DFT results

clean Ag(111) single-crystal surface, ordered monolayer of the thiol C10H5F17S (R-SH → RS* + ½ H2, R = 1H,1H,2H,2H-perfluorodecyl) / BEEF-vdW on rev-vdW-DF2 geometries (remark: not checked against measurements; without the metal adatoms that real thiolates bind; a small difference, which magnifies errors) / incremental reaction energy per added molecule (2.32 → 2.78 nm⁻², negative if exothermic) -1.0 eV / incremental reaction energy per added molecule (2.78 → 3.47 nm⁻², negative if exothermic) -1.7 eV
bare Cu(100), ordered monolayer of the thiol C6H6S (R-SH → RS* + ½ H2, R = phenyl) / r2SCAN+rVV10 on rev-vdW-DF2 geometries (remark: not checked against measurements; without the metal adatoms that real thiolates bind; a small difference, which magnifies errors) / incremental reaction energy per added molecule (3.94 → 4.51 nm⁻², negative if exothermic) -2.1 eV / incremental reaction energy per added molecule (4.51 → 5.26 nm⁻², negative if exothermic) -1.8 eV
clean (0001) facet of Ru, inhibitor layer of trimethylamine (bound by NMe3 → C3H8N* + ½ H2), 1.57 nm² cell / rev-vdW-DF2//r2SCAN+rVV10 (remark: r2SCAN+rVV10 missed its lab check on layers' densities and losses) / stepwise reaction energy per added molecule for a coverage increase from 0 to 0.6 molecules/nm² -1.11 eV / stepwise reaction energy per added molecule for a coverage increase from 0.6 to 1.3 molecules/nm² -0.96 eV / stepwise reaction energy per added molecule for a coverage increase from 1.3 to 1.9 molecules/nm² -0.86 eV / stepwise reaction energy per added molecule for a coverage increase from 1.9 to 2.5 molecules/nm² -0.68 eV / stepwise reaction energy per added molecule for a coverage increase from 2.5 to 3.2 molecules/nm² -0.16 eV
bare C54-TiSi2(001), inhibitor layer of acetic acid (bound by AcOH → C2H3O2* + H*), 1.57 nm² cell / rev-vdW-DF2//r2SCAN+rVV10 (remark: r2SCAN+rVV10 missed its lab check on layers' densities and losses; the slab has a lower form) / stepwise reaction energy per added molecule for a coverage increase from 0 to 0.6 molecules/nm² -2.43 eV / stepwise reaction energy per added molecule for a coverage increase from 0.6 to 1.3 molecules/nm² -2.42 eV / stepwise reaction energy per added molecule for a coverage increase from 1.3 to 1.9 molecules/nm² -2.20 eV / stepwise reaction energy per added molecule for a coverage increase from 1.9 to 2.6 molecules/nm² -1.81 eV / stepwise reaction energy per added molecule for a coverage increase from 2.6 to 3.2 molecules/nm² -2.17 eV / stepwise reaction energy per added molecule for a coverage increase from 3.2 to 3.8 molecules/nm² -0.97 eV